Calculated properties

## the aqueous cleavage of the Ga-O bond of Ga(OH)2(H2O)-OGa(OH)2(H2O) (a cluster model of Ga2O3) by H2SO4, 3 further explicit waters, etchant at 1 mol/L, its parts already together, a path on which the metal first binds the new group
B3LYP-D4/C-PCM results
remark: this method missed its lab check; the metal has fewer neighbors than in many solids, so may react far more easily than its film; the metal may hold too few waters; ωB97M-V's barriers on metals are below measured ones; forms with a further bridge, which can be much lower, were left out
Gibbs energy rise at 25 °C (between the two points that set ωB97M-V's barrier): 49.7 kJ/mol

## Cl:Si0.5Ge0.5(100)-(2×1) with both atoms of every dimer singly Cl-terminated, C atom (in C5H5; bonded to 2 C, and to Si of the surface) of reacted MgCp2 (turned into C10H10ClMg (with Cl from the slab, on Cl and Si)), coverage 0.82 per nm²
HSE06 ΔSCF on r2SCAN+rVV10 geometries results
remark: not checked against measurements; one random arrangement of the alloy; other products may be lower; less sure, as electrons probably drifted into a level that the hole pulls down
core-level C 1s binding-energy shift (relative to C bonded to H, 2 C and Mg in gaseous MgCp2): -0.63 eV

## gas-phase protolysis Cu(acac)2 + (CH3)3CNH2 → Cu((CH3)3CNH)(acac) + Hacac, Hacac: acetylacetone (enol), acac: acetylacetonate
ωB97X-D3(BJ) results
Cu-N distance (new bond in the first product): 1.80 Å
Cu-N Mayer bond order (new bond in the first product): 1.07
Hirshfeld charge on the Cu in the first product: 0.51 e
H-O distance (new bond in the second product): 1.01 Å
H-O Mayer bond order (new bond in the second product): 0.86

## amorphous indium gallium zinc oxide with an atomic ratio of In:Ga:Zn = 1:4:1, Ga atom (bonded to 5 O; 3.33 Å from the defect) at an O vacancy holding two H (charge 0; as two H on metals; the missing O was bonded to 3 Ga and 1 Zn; nearest metals Ga at 1.7 Å, Ga at 2.0 Å, Ga at 2.4 Å, Zn at 2.7 Å and Ga at 3.5 Å)
r²SCAN results
remark: such values missed their lab check; a learned potential made the glass
quadrupole coupling C_Q of ⁷¹Ga: -20.1 MHz
field-gradient asymmetry η: 0.82

## AlN(0001), with NH2 on three in four of the top Al atoms and NH3 on the rest, then modified (NH2 replaced by F: 1.0 per nm²), recoil ejection of AlF from the surface, kick along the outward normal to the group AlF as a whole, which has 3 Al-N bonds to the surface and whose Al lies 2.52 Å below the highest atom, 1.00 nm² cell at 0 K, one trajectory after a recoil of 15.69 eV, the departing fragment being the kicked atoms with any ligands that hung on them, less any that have broken away
r2SCAN molecular dynamics results
remark: may be off, as the trajectory didn't conserve energy well
kinetic energy of the departing fragment along the normal (at 6.7 fs): 13.99 eV
kinetic energy of the departing fragment along the normal (at 13.72 fs): 10.46 eV
kinetic energy of the departing fragment along the normal (at 21.63 fs): 6.87 eV
kinetic energy of the departing fragment along the normal (at 33.61 fs): 3.37 eV
kinetic energy of the departing fragment along the normal (at 48.61 fs): 2.06 eV
kinetic energy of the departing fragment along the normal (at 66.61 fs): 1.41 eV

## single Ga atom on freestanding 1T-HfS2 monolayer with two S vacancies at nearest sites on opposite faces, at its deepest site
r2SCAN+rVV10 results
distance from the sheet's mid-plane: 2.67 Å
Bader charge of Ga: 0.26 e
shortest Ga-S distance: 2.60 Å
shortest Ga-Hf distance: 3.29 Å

## slab model of the antipolar orthorhombic Pbca Hf0.5Zr0.5O2 (211) surface (free-standing, 5 cation layers), indexed on a 10.0 × 5.2 × 5.1 Å cell, Hf and Zr in alternate planes, at +1.5% biaxial strain, bare
LDA on r2SCAN+rVV10 geometries results
remark: not checked against measurements; it may have no barrier to the lower form; only metastable
surface energy (mean of both faces, relative to the equally strained crystal): 1.5 J/m2
energy relative to the bulk monoclinic (P21/c) phase without strain: 513.8 meV per cation
magnitude of the difference between its faces' vacuum levels: 0.04 eV

## the reaction Mo(CH2CHCH2)Cp(CO)2* → Mo(CH2CCH2)Cp(CO)2* + H* on Mo(321) precovered with 10.8 O per nm², 1.67 nm² cell
r2SCAN+rVV10//rev-vdW-DF2 results
remark: the same calculation in rev-vdW-DF2 missed its lab check on clean surfaces' barriers
energy of the transition state relative to the gas-phase reactant: 0.25 eV

## Rh(211) surface step HCOOH(a) → CHOH(a) + O(a) (1.7 MeCp/nm² preadsorbed), 1.78 nm² cell
r2SCAN+rVV10//rev-vdW-DF2 results
remark: the same calculation in rev-vdW-DF2 missed its lab check on clean surfaces' barriers; the layer has a lower arrangement that the search missed; any barrier to entering the layer is left out; the slab's lower magnetic state isn't used
energy of the transition state relative to the gas-phase reactant: -0.33 eV

## perovskite SrZrO3 with 1 La for Sr and 1 Na for Sr in 8 formula units, lowest arrangement found, stress-free, space group Pm
HSE06 on r2SCAN+rVV10 geometries results
remark: not checked against measurements
theoretical band gap: 5.5 eV

## α-quartz SiO2(0001) surface with a coverage of 9.7 F per nm², etch step (*O)SiF3 + F(g) → *O• + SiF4(g) (F• breaking the last Si-O back bond, from the Si side; once the site has reacted with 1 HF), 1.44 nm² cell
r2SCAN+rVV10 results
Bader charge of the reacting O atom at the transition state: -1.63 e
Bader charge of the reacting Si atom at the transition state: 3.40 e
Bader charge of the reacting F atom at the transition state: -0.27 e

## θ-Al2O3, interstitial H paired with a N dopant on an O site (H_i–N_O), charge -1, spin 1/2, on the O site with 3 Al at a mean 1.83 Å, about Cs symmetry, nucleus: O with 3 Al at 1.79 to 1.86 Å, 2.39 Å from the atom with the most spin, mean of 2 alike
PBEsol on HSE06 geometries results
remark: this charge is never the stable one
isotropic ¹⁷O hyperfine coupling a: -68.5 MHz
axial ¹⁷O hyperfine coupling b (A∥ = a + 2b): -3.74 MHz
quadrupole coupling eQVzz/h of ¹⁷O: 2.83 MHz
net spin on the atom (in its Voronoi cell): 0.033 electrons

## (0001)-oriented β-Si3N4 with 6.0 NH2 and 6.0 NH surface species per nm², band of the Si-N stretch of NH2 bonded to Ru and Si (mixed with the motion of the slab's own bonds; one mode per cell) at the reacting site after the step Ru(dmbd)(CO)3 → Ru(dmbd)(CO)2* + CO (dmbd = 2,3-dimethylbutadiene), 1.5 nm² cell
GGA-PBEsol results
remark: not checked against measurements; the product may have lower forms
infrared intensity (per cell, field normal to the surface): 34 km/mol

## gaseous Mg(NHMe)(NEtMe)⁻, doublet, anion of: (ethylmethylamido)(methylamido)magnesium
ωB97X-D3(BJ) results
Hirshfeld charge on the Mg atom: 0.10 e
Hirshfeld charge on the methylamido ligand: -0.52 e
Hirshfeld charge on the ethylmethylamido ligand: -0.58 e
Hirshfeld spin population on the Mg atom: 0.79
Hirshfeld spin population on the methylamido ligand: 0.10
Hirshfeld spin population on the ethylmethylamido ligand: 0.11

## amorphous indium gallium zinc oxide with an atomic ratio of In:Ga:Zn = 2:1:3, O atom (bonded to 1 In, 1 Ga and 2 Zn; 2.80 Å from the defect) at an O vacancy (charge +2; the missing O was bonded to 2 Ga and 1 Zn; nearest metals Ga at 1.4 Å, Zn at 2.2 Å, Ga at 2.5 Å, Zn at 2.7 Å and Zn at 2.8 Å)
LAK on r2SCAN geometries results
remark: such values missed their lab check; a learned potential made the glass; includes a lasting rearrangement of the glass
quadrupole coupling C_Q of ¹⁷O: -3.15 MHz

## Ge dangling bond (backed by two Ge and one Si) with added OH near the interface of SiO2 on relaxed Si0.25Ge0.75(001), 0.5 Å into the Si0.25Ge0.75 from interface 2
HSE results
remark: one site in one model; the passivant doesn't stay bonded at the defect; the defect moves or rebonds away from this site; its rebonding leaves an atom further out short of a bond; its depth differs with its charge
net spin moment (charge state -1): 1 μB
largest Hirshfeld spin of one atom, on Ge (charge state -1): 0.49 μB